{"formula": "Ga2Al2Te3O3", "sg": "No. 8", "xc": "rVV10", "density [g/cm³]": 4.878, "mean distance to the nearest neighbour [Å]": 2.194, "lattice constant a [Å]": 21.64, "lattice constant b [Å]": 2.987, "lattice constant c [Å]": 6.839, "β of the conventional cell [°]": 105.9}
{"formula": "K2MgGeCl6", "sg": "R-3", "xc": "HSE06", "density [g/cm³]": 2.440, "mean distance to the nearest neighbour [Å]": 2.658, "lattice constant a [Å]": 7.244, "lattice constant c [Å]": 17.43, "mean distance from the Mg site to its 3 nearest neighbours [Å]": 2.516}
{"formula": "TiGaB", "sg": "P-6m2", "xc": "r2SCAN", "density [g/cm³]": 5.842, "mean distance to the nearest neighbour [Å]": 2.241, "mean distance from B to its 3 nearest neighbours [Å]": 2.037, "mean distance from Ga to its 3 nearest neighbours [Å]": 2.037}
{"formula": "KYSeS", "sg": "C2/m", "xc": "r2SCAN", "density [g/cm³]": 3.567, "mean distance to the nearest neighbour [Å]": 2.925, "lattice constant a [Å]": 16.93, "lattice constant b [Å]": 4.087, "lattice constant c [Å]": 7.069, "β of the conventional cell [°]": 114.5}
{"formula": "CdO", "sg": "No. 223", "xc": "r2SCAN", "density [g/cm³]": 5.254, "mean distance to the nearest neighbour [Å]": 2.208, "lattice constant a [Å]": 6.245, "mean distance from the Cd site to its 4 nearest neighbours [Å]": 2.208, "expt.": "CdO (Fm-3m): density 8.15 g/cm³ (293 K, crystalline)"}
{"formula": "Li8PoTe3", "sg": "No. 221", "xc": "r2SCAN", "density [g/cm³]": 3.807, "mean distance to the nearest neighbour [Å]": 2.834, "lattice constant a [Å]": 6.561, "mean distance from Po to its 8 nearest neighbours [Å]": 2.873, "mean distance from Te to its 8 nearest neighbours [Å]": 2.830}
{"formula": "SrAg2Al2", "sg": "No. 139", "xc": "r2SCAN", "density [g/cm³]": 5.311, "mean distance to the nearest neighbour [Å]": 2.804, "lattice constant a [Å]": 4.694, "lattice constant c [Å]": 10.14, "mean distance from the Al site to its 5 nearest neighbours [Å]": 2.642}
{"formula": "ordered Mg0.25Zn0.75S0.25Te0.75", "sg": "No. 160", "xc": "r2SCAN", "density [g/cm³]": 4.848, "mean distance to the nearest neighbour [Å]": 2.507, "lattice constant a [Å]": 8.468, "lattice constant c [Å]": 10.51, "mean distance from the Mg site to its 4 nearest neighbours [Å]": 2.682}